Calculations on Cd$_{6}$Si$_{2}$NF in Fm$\bar{3}$m with DFT-r2SCAN yield an average volume per atom of 19.4 A^3/atom.

With DFT-HSE06, we obtain for Al$_{2}$Ga$_{2}$Sc$_{3}$N$_{7}$ in R3m (+2.4% uniaxial deformation along [11$\bar{2}$0]) (remark: doubtful) an average electron effective mass of 0.45 m0.

Calculations on Cu$_{2}$PtMn in P4/mmm (2.5 GPa) with PBEsol+SOC yield a net spin moment of 1.13 μ_B/atom.

With GW (G₀W₀@r²SCAN), we obtain for GaBPAs in R3m (under biaxial strain of -1.2% in the (0001) plane) a calculated band gap E$_{g}$ of 1.32 eV.

Calculations on MoPbF$_{6}$ in R$\bar{3}$m with MS-B86bl yield a D(E) averaged from about 0.2 eV below to about 0.2 eV above E$_{F}$ of 0.764 states/eV per atom, a DOS spin polarization near E$_{F}$ of 100 % and a maximum atom-resolved spin moment of 1.736 μB.

Calculations on ZrK$_{2}$Cl$_{4}$Br$_{2}$ in I4/m with DFT-HSE06 yield a calculated minimum direct band gap of 4.609 eV, a G$_{Hill}$ of 4.60 GPa, an aggregate Young's modulus Y (VRH) of 11.66 GPa, a single-crystal elastic constant C11 of 12.93 GPa, a single-crystal elastic constant C12 of 3.45 GPa and a single-crystal elastic constant C13 of 6.88 GPa.

With DFT (LDA), we obtain for K$_{2}$SiBr$_{6}$ in I4/m an average volume per atom of 27.0 A^3/atom.

With PET-OMat-S (machine-learned potential), we obtain for InTa$_{7}$ in Cmmm (3 GPa) an average volume per atom of 18.4 A^3/atom.

With DFT-r2SCAN, we obtain for AgMgBa$_{6}$ in I4/mmm a ΔE$_{f}$ of -0.04 eV atom⁻¹.

Calculations on SnTa$_{3}$ in Pm$\bar{3}$n (6 GPa) with DFT-r2SCAN yield a unit-cell parameter a of 5.247 Å, a density ρ of 15.21 g/cm^3, an average nearest-neighbor distance of 2.701 Å, a shortest center-to-vertex distance in the Ta coordination polyhedron of 2.623 Å, a longest Ta bond length in the first coordination shell of 3.213 Å and a ΔV/V$_{0}$ of -2.912 %. In experiments on SnTa3 (beta-W type, Pm-3n) at ambient pressure, a = 5.278 Å (polycrystal, X-ray diffraction).

Calculations on Sn$_{2}$HfSrO$_{6}$ in F$\bar{4}$3m with MACE-MPA-0 (machine-learned potential) yield a ΔE$_{f}$ of -2.49 eV atom⁻¹.

With DFT-PBEsol, we obtain for Co7Sn in Fm-3m (+0.8% uniaxial strain along [110]) a D(E) averaged from about 0.2 eV below to about 0.2 eV above E$_{F}$ of 1.315 states/eV per atom, a DOS spin polarization near E$_{F}$ of -67.44 %, a maximum atom-resolved spin moment of 1.680 μB, a magnetocrystalline anisotropy energy (positive for an easy axis) of -0.002 meV per atom, a magneto-crystalline anisotropy energy (MAE) per volume (positive values favour an easy axis) of -0.022 MJ/m³ and an orbital magnetic moment of the most magnetic element of 0.073 μB.